Simulation summary

r2SCAN meta-GGA run on rutile GeO2, substitutional ruthenium on the germanium site, minimum-energy configuration at every charge state (remark: not checked against measurements) finished: relaxation volume (charge 0) = 4.3 Å³
HSE06 hybrid DFT run on monoclinic HfO2, substitutional tellurium on the oxygen site, minimum-energy configuration at every charge state (remark: not checked against measurements) finished: relaxation volume (charge +2, Fermi level at the valence band top) = 15.1 Å³, relaxation volume (charge +2, Fermi level at the conduction band bottom) = 15.2 Å³, slope of the formation energy with tensile biaxial strain in the (001) plane (charge +2, Fermi level at the valence band top) = -377 meV/%, slope of the formation energy with tensile strain under uniaxial stress along [100] (charge +2, Fermi level at the valence band top) = -77 meV/%
DFT (PBEsol) run on theta-Al2O3, complex formed by an oxygen vacancy and substitutional fluorine on the oxygen site, lowest-energy state along the hop path (remark: not checked against measurements) finished: relaxation volume (charge +1, Fermi level at the valence band top) = -0.8 Å³, relaxation volume (charge +1, Fermi level at the conduction band bottom) = 6.4 Å³
r2SCAN meta-GGA run on Ag in No. 225, fluorine hopping between interstitial positions, at the highest-energy saddle point for 3D diffusion, F coordinated by 4 Ag (remark: rough, from a coarse k-mesh) finished: relaxation volume = 17.0 Å³
RPBE run on Nb in Im-3m, Si on Nb's site next to a vacancy of Nb, in the lowest form on its migration path (remark: the same calculation in PBEsol missed its lab check) finished: relaxation volume = -14.1 Å³
r2SCAN meta-GGA run on fluorite-type CoSi2 in Fm-3m, Nb on Co's site next to a vacancy of Co, in the lowest form on its migration path (remark: a rival form or path lies close; not checked against measurements) finished: relaxation volume = 10.0 Å³
r2SCAN meta-GGA run on α-MoSi2, substitutional gallium on the molybdenum site (remark: not checked against measurements) finished: relaxation volume = 5.1 Å³, slope of the formation energy with tensile biaxial strain in the (001) plane = -220 meV/%, slope of the formation energy with tensile strain under uniaxial stress along [100] = -84 meV/%
DD-r2SCAN run on wurtzite AlN in P63mc, O on N's site next to Y on Al's site, in its lowest form at each charge (remark: not checked against measurements) finished: relaxation volume (charge -1, Fermi level at the valence band top) = 17.7 Å³, relaxation volume (charge -1, Fermi level at the conduction band bottom) = 10.7 Å³, slope of the formation energy with tensile biaxial strain in the (001) plane (charge -1, Fermi level at the valence band top) = -453 meV/%, slope of the formation energy with tensile strain under uniaxial stress along [100] (charge -1, Fermi level at the valence band top, minimum over orientations) = -170 meV/%, slope of the formation energy with tensile strain under uniaxial stress along [100] (charge -1, Fermi level at the valence band top, maximum over orientations) = -156 meV/%